Simulation summary

orthorhombic Ge₄Hf₃Ni₄ [Immm], (0 1 1) face; r²SCAN; molecular NH₃ adsorption energy (DFT, r2SCAN): -1.45 eV